First-principles data

Formula & Space group & Method & Incompressibility [GPa] \\
\hline
Cs₃BS₂O & #6 & MACE-MPA-0 (machine-learned potential) & 5 \\